PBEsol gives a slab model of the (100) surface of MgLaY (around 8 Å in thickness) a near-Fermi-level density of states (DOS, window half-width ≈ 0.2 eV) of 1.388 states/eV per atom.
BEEF-vdW predicts that a slab model of the (101) surface of ZrTiAg (about 10 Å thick, with zinc in place of the outermost silver) has a near-Fermi-level density of states (DOS, window half-width ≈ 0.2 eV) of 1.137 states/eV per atom, an electron spin polarization in an energy window around EF of 6.07 % and a largest atomic spin magnetic moment of 0.650 μB.
HISS predicts that Nb₈Ge (Fmmm) has a near-Fermi-level density of states (DOS, window half-width ≈ 0.2 eV) of 0.717 states/eV per atom.
HSE06 predicts that a 2D slab of FeCuO (P4/nmm) (2 ML) (remark: not the ground state) has a near-Fermi-level density of states (DOS, window half-width ≈ 0.2 eV) of 0.277 states/eV per atom, an electron spin polarization in an energy window around EF of -47.01 % and a largest atomic spin magnetic moment of 3.761 μB.
r²SCAN predicts that a slab model of the (110) surface of LaYRuCu (around 7 Å in thickness) has a near-Fermi-level density of states (DOS, window half-width ≈ 0.2 eV) of 0.684 states/eV per atom.
PBEsol predicts that the (110) surface plane of MgYCu₂ (Fm3̄m) (4.6 Å slab) (remark: doubtful) has a near-Fermi-level density of states (DOS, window half-width ≈ 0.2 eV) of 1.016 states/eV per atom.
vdW-DF3-opt2 predicts that YAgAl (P6̄2m) has a near-Fermi-level density of states (DOS, window half-width ≈ 0.2 eV) of 0.633 states/eV per atom.
PBEsol gives the (112̄0) surface plane of CsPtF₆ (R3̄m) (8.0 Å slab) a near-Fermi-level density of states (DOS, window half-width ≈ 0.2 eV) of 1.807 states/eV per atom.
BLYP predicts that Co₃Si (I4/mmm) has a near-Fermi-level density of states (DOS, window half-width ≈ 0.2 eV) of 1.199 states/eV per atom, a mean magnitude of the group velocity on the Fermi surface of 2.112 10⁵ m/s, an electron spin polarization in an energy window around EF of -33.37 % and a largest atomic spin magnetic moment of 1.175 μB.
PBEsol predicts that the (101) surface plane of V₅GaGe₂ (I4/mcm) (8.5 Å slab) has a near-Fermi-level density of states (DOS, window half-width ≈ 0.2 eV) of 0.879 states/eV per atom.
r2SCAN+SOC predicts that VCrFe2 (F-43m) (remark: doubtful) has a near-Fermi-level density of states (DOS, window half-width ≈ 0.2 eV) of 0.947 states/eV per atom, a largest atomic spin magnetic moment of 2.519 μB and a magnitude of the largest atomic orbital magnetic moment of 0.039 μB.
PBEsol gives the (110) surface plane of RuPt₄Pd (P4/mmm) (5.8 Å slab) a near-Fermi-level density of states (DOS, window half-width ≈ 0.2 eV) of 1.459 states/eV per atom.